Computed values

According to r2SCAN+rVV10, tetragonal P42/nmc HfO₂ containing 12.5 La atoms per 100 cation sites and 3.12 compensating vacancies per 100 O sites (dopants successively filling adjacent cation sheets normal to the polar phase's [010] direction) (no applied stress or strain, modeled with a Hf₂₈La₄O₆₂ cell) (remark: the tetragonal cell is distorted, and is tetragonal only on average) has an average Bader charge of La of 2.15 e, an average Bader charge of Hf of 2.73 e and an average Bader charge of O of -1.37 e.